Calculated properties

cubic AlSb (F-43m), Sb on Al's site at the Sb core of the 90° Shockley partial, Burgers vector 1/6⟨112⟩, line along ⟨110⟩, glide plane (111), core structure: glide set, with the double-period reconstruction, one defect per 17.5 Å of line
functional: r2SCAN meta-GGA
remark: this method missed its lab check in Si
defect–dislocation interaction energy at defect charge q = 0, with attraction counted as positive: 0.97 eV

interstitial F atom beneath the PtSi(011) surface with Si termination, b<a<c axes, F at 1.3 atoms per nm², lowest-energy site in the 0–2.37 Å depth range
functional: rev-vdW-DF2
z(F) − z(top atoms of clean surface): -2.56 angstrom
F–Si NN distance: 1.71 angstrom
Bader net atomic charge Q(F): -0.87 e

amorphous In-Ga-Zn oxide (In:Ga:Zn = 2:3:1), Ga atom (bonded to 5 O; 3.73 Å from the defect) at interstitial H (charge -1; as a hydroxyl; nearest metals Ga at 2.3 Å, In at 2.7 Å, In at 2.8 Å, In at 3.1 Å and Ga at 3.2 Å)
functional: r2SCAN meta-GGA
remark: such values missed their lab check; a learned potential made the glass; it may ionize in a larger cell; metals trap two of the electrons, and in HSE06 such forms are almost never as stable as charge +1
⁷¹Ga QCC (C_Q): -5.5 MHz
η_Q: 0.60

hydroxylated wurtzite ZnO (10-10) with terminal OH, bridging OH and H2O densities of 3.0, 3.0 and 3.0 nm⁻² respectively, reaction O-H* + BCl3 → O-BCl2* + HCl (first ligand exchange), periodic surface cell, 1.34 nm²
functional: HSE06-D3(BJ)//r2SCAN+rVV10
remark: not checked against measurements
energy of the separated products relative to the separated reactants, at the best site found: -1.31 eV

amorphous Ga-Zn mixed oxide with a molar Ga-to-Zn ratio of 1:5, Zn atom (bonded to 4 O; 3.10 Å from the defect) at an O vacancy holding two H (charge +2; as one H on metal and a hydroxyl; the missing O was bonded to 1 Ga and 3 Zn; nearest metals Ga at 1.8 Å, Zn at 1.9 Å, Zn at 2.5 Å, Ga at 3.2 Å and Zn at 3.2 Å)
functional: r2SCAN meta-GGA
remark: not checked against measurements; a learned potential made the glass; without the cell's charged background, about 0.2 eV higher per unit of positive charge; with the core hole its sign may differ
initial-state Zn 1s core-level binding energy shift relative to the Zn average in the defect-free film: 0.47 eV
initial-state Zn 1s core-level binding energy shift relative to the same atom in the defect-free structure: 0.14 eV

N substituting for O, with H added, near the a-Al2O3/a-InGaZn4O7 interface, d_int = 2.2 Å (in a-InGaZn4O7, from interface #1)
functional: HSE06 hybrid DFT
remark: one site in one model; a metastable level; the glass itself may hold the carrier; the passivant doesn't stay bonded at the defect; includes a wider rearrangement of the stack; an unsure charge correction; its depth differs with its charge; this method missed its lab check
Fermi level above the amorphous InGaZn4O7 VBM at which charge states +5 and +4 have equal formation energy: 1.88 eV

second transition state in the aqueous cleavage of the Si-O bond of Si(OSiH3)3-OSiH3 (a cluster model of SiO2) by HF with HCl, 3 further explicit waters, etchant at 1 mol/L, its parts already together, associative path; at this point: H transfer
functional: B3LYP-D4/C-PCM
internuclear distance of the scissile Si–O bond to the leaving group: 1.817 angstrom
modulus of the imaginary frequency ω_i: 507 cm^-1

gas-phase dissociative electron attachment e⁻ + VH(OEt)3 → VH(OEt)2⁻ + OEt
functional: r2SCAN-D4//ωB97X-D3(BJ)
remark: not checked against measurements; a structure keeps a stray imaginary mode
thermodynamic threshold energy at 0 K: 2.87 eV

anatase TiO2 (I41/amd), vacancy of Ti, net spin 1 μB at charge -1 and 0 μB at charge -2, in a metastable form at charge -2
functional: r2SCAN meta-GGA
remark: one charge is never the lowest (negative U); this method missed its lab check
charge-state transition level (-2/-1) referenced to the VBM: 1.50 eV
charge-state transition level (-2/-1) under the CBM: 1.02 eV

the aqueous equilibrium [Fe(CH2N5)(H2O)5]⁺ + CH2N5⁻ ⇌ [Fe(CH2N5)2(H2O)4] + H2O, ligand, in any protonation state: 5-aminotetrazolate
functional: ωB97M-V/SMD//B3LYP-D4 with no outer waters
remark: this method missed its lab check; the method's mean absolute error on like measurements is 9.3 log units
log10 of the stability constant at 25 °C: 4.5
ΔG°_rxn(25 °C): -25.6 kJ/mol

bare Co(0001), ordered monolayer of the carboxylic acid C7HF5O2 (R-COOH → RCOO* + ½ H2, R = pentafluorophenyl), 3.17 molecules per nm², 2 per cell
functional: optB88-vdW on rev-vdW-DF2 geometries
remark: not checked against measurements; noisy by about 0.05 eV
substrate work function before coating: 5.24 eV

elementary step Si3H8* → SiH3SiHSiH3* + H* on tetragonal MoSi2(112) (Si termination) with N(CH3)2 pre-adsorbed at 4.0 per nm², cell cross-section 1.24 nm^2
functional: rev-vdW-DF2
remark: not checked against measurements
energy change of the surface reaction, each species adsorbed on its own: -0.08 eV

monoclinic O2Zr, N at an interstitial site (N_i), net magnetization 1 μB (q = -2), 0 μB (q = -3)
functional: DD-r2SCAN
remark: one charge is never the lowest (negative U)
mass-weighted atomic displacement between the relaxed -2 and -3 charge states: 5.54 amu^½ Å
peak atomic displacement for the -2/-3 charge-state pair: 0.44 angstrom

reactant complex (RC) of the protolysis ReCl5(g) + HCOOH(g) → Re(HCOO)Cl4(g) + HCl(g), triplet state
functional: ωB97X-V
Re-Cl internuclear distance for the bond broken in going from reactants to products: 2.40 angstrom
rhenium-chlorine bond order from Mayer analysis for the bond that the reaction breaks: 0.80
H-O internuclear distance for the bond broken in going from reactants to products: 1.01 angstrom
hydrogen-oxygen bond order from Mayer analysis for the bond that the reaction breaks: 0.84
distance between the Re and O atoms that become bonded in the reaction: 2.19 angstrom
MBO(Re–O) for the bond formed during the reaction: 0.37

cubic Mo (Im-3m), dissolved Os
functional: r2SCAN meta-GGA
remark: this method missed its lab check on differences between solutes
activation energy for vacancy-mediated diffusion at equilibrium, referenced to the most stable site: 4.12 eV

amorphous In-Ga-Zn-O (In:Ga:Zn = 1:2:1), nearest metal to an H on metal at interstitial H (charge -1)
functional: LAK on r2SCAN geometries
remark: such values missed their lab check; a learned potential made the glass; most sites include a lasting rearrangement of the glass; most sites probably have a lower form
average absolute value of e²qQ/h (C_Q) for ⁷¹Ga at 15 such sites occupied by gallium: 22.0 MHz
minimum magnitude of C_Q(⁷¹Ga) over 15 such Ga sites: 3.8 MHz
maximum magnitude of C_Q(⁷¹Ga) over 15 such Ga sites: 34.4 MHz
1σ spread of the ⁷¹Ga NQCC (C_Q, absolute value) across 15 Ga-occupied sites: 8.7 MHz
mean magnitude of the ⁷¹Ga quadrupole coupling constant C_Q over the 7 sites bonded to 3 O and 1 H: 21.3 MHz
mean magnitude of the ⁷¹Ga quadrupole coupling constant C_Q over the 8 sites bonded to 4 O and 1 H: 22.6 MHz

a 6-atom Mn cluster on Ti(0001), lowest form found, unreacted with the surface
functional: RPBE
remark: the same calculation in r2SCAN+rVV10 missed its lab check; rests on an intact structure that is metastable against reacting with the surface; the slab's magnetism may be an artefact; a cluster changed between flat and heaped in this method; its magnetic state differs between methods
splitting energy into 4-atom + 2-atom adsorbed clusters: 0.31 eV
splitting energy into 3-atom + 3-atom adsorbed clusters: 0.14 eV

oxygen dangling bond (two hafnium neighbors) with added hydrogen close to the interface of amorphous HfO2 on single-layer MoS2, d_int = 1.2 Å (in a-HfO2, from interface #2)
functional: r2SCAN+rVV10
remark: one site in one model; a lower structure may be missing; not checked against measurements
H binding energy at fixed charge state q = 0 (free-atom reference, positive = bound): 4.88 eV
E_b relative to an isolated H atom (positive if bound), E_F at the valence-band maximum of monolayer MoS2: 4.88 eV
E_b (>0 bound, free H atom reference) at midgap E_F in ML MoS2: 4.04 eV
binding energy (positive if bound) relative to a free H atom, Fermi level at the CBM of monolayer MoS2: 3.17 eV

Mo3Si (Pm-3n), Al migration by the interstitial mechanism
functional: RPBE on r2SCAN geometries
remark: not checked against measurements
energy of the true interstitial relative to the lowest-energy configuration, in which it occupies a host site: 0.09 eV

RuF5 adsorbed on Ru/Si-terminated CsCl-type RuSi(110) precovered with 3.1 N(CH3)2 per nm², cell cross-section 0.97 nm^2
functional: rev-vdW-DF2
remark: an adsorbed state may be short-lived
nearest-neighbour Ru_ads–Si_surf distance: 2.31 angstrom
shortest bond between an Ru atom of the adsorbate and an Ru atom of the surface: 2.77 angstrom
nearest-neighbour F_ads–Ru_surf distance: 2.19 angstrom
nearest-neighbour F_ads–Si_surf distance: 1.77 angstrom
d_max(Ru-F) within the adsorbate: 2.22 angstrom

hexagonal BN, Si on the B site (Si_B), at the measured lattice, charge 0, spin 1/2, about C3v symmetry, nucleus: N with 3 B at 1.45 Å, 3.08 Å from the atom with the most spin
functional: r2SCAN on HSE06 geometries
quadrupolar coupling constant C_Q for nitrogen-14: -0.17 MHz
atomic spin population (Voronoi partitioning): 0.086 electrons

otherwise H-covered diamond(111), reaction SiH2(g) → SiH2* (addition to dangling bonds; one Si atom bonds to the bare site) at a bare C atom, a neighbouring C bears H, 0.88 nm² cell
functional: r2SCAN+rVV10
Si-C internuclear distance across the new bond in the optimized product structure: 1.96 angstrom

reaction RhCl(CO)2* + B* → Rh(CO)2* + BCl* on Rh(211) precovered with 10.3 B per nm², cell cross-section 1.07 nm^2
functional: harmonic transition-state theory on optB88-vdW//rev-vdW-DF2
remark: the same calculation in rev-vdW-DF2 missed its lab check on clean surfaces' barriers; it may split as it lands; the surface itself rearranges; may be too fast, as any rise to the separated fragments isn't counted
log10(k_f/s⁻¹) at 200 °C, per site at unit coverages: 3.9
log10(k_f/s⁻¹) at 300 °C, per site at unit coverages: 5.5
log10(k_f/s⁻¹) at 400 °C, per site at unit coverages: 6.7

AlN, Na on the Al site (Na_Al), charge +2, spin 1, about C3v symmetry, nucleus: Na with 4 N at 2.21 to 2.28 Å, part of the defect, 2.21 Å from the atom with the most spin
functional: HSE06 hybrid DFT
remark: the ground state is unsure; may be spin-contaminated
C_Q(²³Na): 0.54 MHz
quadrupolar asymmetry parameter η_Q: 0.00
atomic spin population (Voronoi partitioning): 0.084 electrons
atomic s spin population ρ_s (PAW sphere): 0.017 electrons
net p-electron spin within the atom's projector augmented-wave sphere: 0.020 electrons